At the DFT-PBEsol level, Nb2AuC (space group P63/mmc) shows a lowest Γ-point phonon frequency excluding acoustic modes (imaginary reported as negative) of 58.84 cm^-1.

At the DFT (LDA) level, rhombohedral CdCN2 (space group R-3m) (+3.6% shear, axes [11-20] and [1-100]) shows a lowest Γ-point phonon frequency excluding acoustic modes (imaginary reported as negative) of 192.3 cm^-1, a mean clamped-ion dielectric constant of 4.711 and a directionally averaged long-wavelength refractive index of 2.171.

At the SevenNet-l3i5 (machine-learned potential) level, trigonal GaSnSb (space group P-3m1) shows a lowest Γ-point phonon frequency excluding acoustic modes (imaginary reported as negative) of 21.09 cm^-1.

At the vdW-DF3-opt1 level, beta-PbO2 (space group P42/mnm) shows a lowest Γ-point phonon frequency excluding acoustic modes (imaginary reported as negative) of -57.80 cm^-1.

According to DFT-PBEsol, orthorhombic ScGaAl2N4 (space group Pmm2) (biaxial ε∥ = -1%, (001) plane) has a lowest Γ-point phonon frequency excluding acoustic modes (imaginary reported as negative) of 143.0 cm^-1, a mean clamped-ion dielectric constant of 5.649 and a directionally averaged long-wavelength refractive index of 2.377.

According to SevenNet-l3i5 (machine-learned potential), orthorhombic Ir6Zn3Al2Ga (space group Immm) (+3.6% shear, axes [001] and [010]) has a lowest Γ-point phonon frequency excluding acoustic modes (imaginary reported as negative) of 78.37 cm^-1.

According to HSE06+D3(BJ), monoclinic MoSSe (space group Cm) (biaxial ε∥ = +2.25%, (100) plane) has a lowest Γ-point phonon frequency excluding acoustic modes (imaginary reported as negative) of 123.6 cm^-1.

At the MACE-MPA-0 (machine-learned potential) level, rhombohedral BeZn4SSe4 (space group R3m) shows a lowest Γ-point phonon frequency excluding acoustic modes (imaginary reported as negative) of 39.83 cm^-1.

At the DFT-PBEsol level, trigonal Ba2ZnAu (space group P3m1) shows a lowest Γ-point phonon frequency excluding acoustic modes (imaginary reported as negative) of 29.24 cm^-1, a basal-plane ρe-ph at 300 K of 108.8 uOhm cm, a phonon resistivity ρph parallel to c at T = 300 K of 119.0 uOhm cm, an EPC constant λ of 0.657 and a 300 K electron mean free path of 2.205 nm.

According to DFT-HSE06, rhombohedral ZnInAsSe (space group R3m) has a lowest Γ-point phonon frequency excluding acoustic modes (imaginary reported as negative) of 49.76 cm^-1.

At the DFT-HSE06 level, rhombohedral BaVF6 (space group R-3m) shows a lowest Γ-point phonon frequency excluding acoustic modes (imaginary reported as negative) of -627.5 cm^-1.

According to DFT-r2SCAN, orthorhombic Ag2GeTe2O (space group Cmc21) has a lowest Γ-point phonon frequency excluding acoustic modes (imaginary reported as negative) of 23.30 cm^-1.

According to SG4, hexagonal BaLaZn4 (space group P6/mmm) has a lowest Γ-point phonon frequency excluding acoustic modes (imaginary reported as negative) of 45.79 cm^-1.

At the DFT-PBEsol level, Nb3Au2 (space group I4/mmm) (+3% uniaxial strain along [100]) shows a lowest Γ-point phonon frequency excluding acoustic modes (imaginary reported as negative) of 91.99 cm^-1.

At the DFT-HSE06 level, orthorhombic Sc2HfC2 (space group Immm) shows a lowest Γ-point phonon frequency excluding acoustic modes (imaginary reported as negative) of 115.1 cm^-1.

At the DFT-r2SCAN level, trigonal In6P2AsSb3 (space group P3m1) shows a lowest Γ-point phonon frequency excluding acoustic modes (imaginary reported as negative) of 24.92 cm^-1.